First-principles data

With DFT-r2SCAN, we obtain for Sc4TiNi5 (space group P4/mmm, no. 123) a mass that the first step takes up as H2 of 0.69 %. With DFT-r2SCAN, we obtain for Y3ZnIn2 (space group P4/mmm) a mass that the first step takes up as H2 of 0.36 %. With DFT-r2SCAN, we obtain for MgZr2Ag (space group P4/mmm) a mass that the first step takes up as H2 of 0.64 %. With DFT-r2SCAN, we obtain for Zr4Ir (space group I4/m) a mass that the first step takes up as H2 of 0.36 %.